Simulation summary

1. Co (Fm$\bar{3}$m, cubic), one hydrogen atom captured by a single vacancy, ferromagnetic: PBEsol on rescaled RPBE geometries (remark: not checked against measurements) base-10 logarithm of the number of vacancies per host atom needed to bind half of the hydrogen atoms at 100 °C -4.7, base-10 logarithm of the number of vacancies per host atom needed to bind half of the hydrogen atoms at 400 °C -3.0, base-10 logarithm of the number of vacancies per host atom needed to bind half of the hydrogen atoms at 800 °C -2.3
2. gas-phase reaction GaMe2(OiPr) + NH3 → GaMe2(NH2) + iPrOH: PBE0-D3(BJ) transition-state imaginary wavenumber (magnitude) 1040 cm^-1, r‡(N···H), breaking 1.337 Å, r‡(Ga···O), breaking 2.037 Å, forming O-H bond length in the transition state 1.182 Å, forming Ga-N bond length in the transition state 1.992 Å
3. polar orthorhombic (Pca21) HfO2 with Ba on 9.38% of the cation sites and compensating vacancies on 4.69% of the O sites, stress-free, one quasi-random Hf29Ba3O61 cell, lowest unconstrained path found for polarization reversal in 32 formula units: r2SCAN (remark: not checked against measurements; a more distorted form of the stress-free polar phase is lower) activation barrier for ferroelectric switching 3.4 meV per formula unit
4. amorphous SiO$_2$ surface bearing 4.1 OH groups per nm², reaction [C2F3O2]* + Hf(NMe2)4 → NMe2* + [C2F3O2]Hf(NMe2)3 (Hf(NMe2)4 = tetrakis(dimethylamido)hafnium) at a full inhibitor layer of CF3COOH (bound by CF3COOH + OH* → C2O2F3* + H2O; 3.4 per nm²), 1.45 nm² cell, gas at 10 Pa: transition-state theory on rev-vdW-DF2//r2SCAN+rVV10 (remark: not checked against measurements; a higher saddle may lie on the way; from a constrained structure, not a true saddle; one patch of a glass that a learned potential made; the by-product is still bonded; the separated products may be too high; the slab has a lower form; with estimated vibrations) log10 of net reaction events per site per second at 150 °C, disregarding competing reactions -3.5, log10 of net reaction events per site per second at 250 °C, disregarding competing reactions -3.9, log10 of net reaction events per site per second at 350 °C, disregarding competing reactions -4.1